crystal; space group; system; functional; remark; result; measured
tetragonal Ga2AlP2As; I-4m2; biaxial ε_∥ = -2.25%, (001) plane; r2SCAN-L; -; "strain energy 11.06 meV per atom; mean biaxial stress (tension positive) -3.083 GPa"; -
In4AlPAs4; Imm2; +3% uniaxial strain along [100]; GGA-PBEsol; -; atomic volume 27 Å3/atom; -
trigonal In5GaP5As; P3m1; biaxial ε_∥ = -2%, (11-20) plane; GFN1-xTB (tight binding); -; lowest ω_opt(Γ) (< 0 if imaginary) 19.90 cm⁻¹; -
cubic Na2LiRhH6; Fm-3m; -; LDA; -; "longitudinal wave speed c_L in a polycrystal 5.622 km/s; shear sound speed (polycrystalline) 3.487 km/s; elastic-constant Debye temperature T_D 552.9 K"; -
hexagonal BiHAt2; P6_3/mmc; -; rev-vdW-DF2; -; heat of formation -0.1 eV/atom; -
half-Heusler GdPdSb; -; -; PET-OMat-S (machine-learned potential); without LO-TO splitting; ω_max(Γ) 135 cm⁻¹; -
ZrRuI6; P31m; -; r2SCAN+rVV10; -; atomic volume 36 Å3/atom; -
monoclinic W2Sn2Te5Se3; Pm; -; HSE06; -; calculated bandgap 0.0 eV; -
orthorhombic Zr2TiGeO8; Pmmm; -; r²SCAN; -; maximum zone-centre phonon frequency ω_max of the modelled cell 864.9 cm⁻¹; -
cubic CdSe; Fm-3m; biaxial ε_∥ = -2%, (001) plane; HSE12; doubtful; calculated bandgap 0.6 eV; unstrained CdSe (hexagonal, P63mc): band gap = 1.75 eV
hexagonal In2AlAs3; P6_3mc; -; HSE06; -; calculated direct band gap 1.006 eV; -
Al5NPAs3; Cm; -; mBEEF; -; calculated bandgap 1.1 eV; -
K2Li2ZrSe4; C2/m; -; r2SCANh; -; calculated bandgap 1.8 eV; -
monoclinic Y4SbP2Se; P2/m; -; HSE06; -; atomic volume 25 Å3/atom; -
rhombohedral AgIrS2; R-3m; -; GGA-PBEsol; -; electron band mass 0.31 m₀; -
scheelite CaWO4; -; uniaxial [001] strain of -3%; WC; -; calculated bandgap 4.2 eV; -
orthorhombic La2Y2O4TeSe; Amm2; biaxial ε_∥ = +2%, (001) plane; GGA-PBEsol; -; atomic volume 20 Å3/atom; -
orthorhombic SrCaIr4Ge4; Cmmm; -; r²SCAN; without LO-TO splitting; ω_max(Γ) 261 cm⁻¹; -
cubic MoNiAl2; Fm-3m; biaxial ε_∥ = +1%, (001) plane; MACE-MPA-0 (machine-learned potential); -; atomic volume 13 Å3/atom; -
Au2Ga2P2SbAs; P2; -; LDA; -; calculated bandgap 0.0 eV; -
tetragonal MgNi2Al; P4/mmm; uniaxial [110] strain of +1.5%; r²SCAN; -; "D(E) averaged from about 0.2 eV below to about 0.2 eV above E_F 0.537 states/eV per atom; average band velocity magnitude at E_F 4.908 10⁵ m/s; strain energy 1.212 meV per atom; uniaxial stress σ (positive in tension) 2.465 GPa"; -
orthorhombic PdSe2F; C222_1; -; PBEsol+DMFT; -; "largest screened d-shell local moment in the paramagnetic phase 0.107 Bohr magnetons; largest unscreened (instantaneous) d-shell local moment 0.943 Bohr magnetons; quasiparticle mass enhancement factor m*/m_b 1.120"; -
tetragonal HgPbS2; P-4m2; -; r²SCAN; -; "density 6.402 g/cm³; average nearest-neighbor distance ⟨d_NN⟩ 2.652 angstrom; Hg–neighbour distance averaged over the 4 closest atoms 2.589 angstrom; Pb–neighbour distance averaged over the 4 closest atoms 2.841 angstrom"; -
rhombohedral Y2OH4; R-3m; -; HSE06; -; atomic volume 10 Å3/atom; -